Mo(110) (clean surface), surface Mo atom (bonded to 10 Mo, and to O of the adsorbate; 0.1 Å above the adsorbate-free surface's top heavy atom; one of 3 alike) beside intact adsorbed acetic acid, at a coverage of 0.89/nm² | RPBE ΔSCF on r2SCAN+rVV10 geometries | Mo 3d5/2 core-electron binding energy (CEBE) from E_F on a scale anchored to one measured line 227.84 eV | ΔBE(Mo 3d5/2) vs. the substrate peak -0.06 eV